Calculated properties

compound; system; functional; remark; defect transition level (+1/0) above E_V of Si0.5Ge0.5 [eV]
Si vacancy near the relaxed Si0.5Ge0.5(001)/SiO2 interface; 1.8 Å into the Si0.5Ge0.5 from interface 2, at a site bonded to 1 Ge + 1 O + 2 Si; HISS; "one site in one model; the defect moves or rebonds away from this site; includes a wider rearrangement of the stack; not converged with the cell's size; the same calculation in HSE06 missed its lab check"; 0.37